DFT results

α-cristobalite SiO2(101) with 4.9 single silanols per nm², band of the torsion of OH bonded to Si (one mode per cell) at the reacting site before the step O-MoCl4* + SiH4 → O-MoHCl3* + SiH3Cl (earlier: MoCl5 binds at O-H and loses Cl as HCl), 1.6 nm² cell by PBEsol (remark: such values missed their lab check in r2SCAN+rVV10) -> harmonic wavenumber 528 cm-1